Calculated properties

At the r2SCAN+rVV10 level, methanol adsorbed on clean NiO(100) (molecularly adsorbed at 0.73 per nm²) (remark: no Hubbard U) shows a shortest interfacial O-Ni bond, adsorbate O to substrate Ni of 2.08 Å, a largest-magnitude change in C-O bond length on adsorption (signed) of 0.014 Å, a largest-magnitude change in O-H bond length on adsorption (signed) of 0.010 Å and a largest-magnitude change in C-H bond length on adsorption (signed) of -0.006 Å.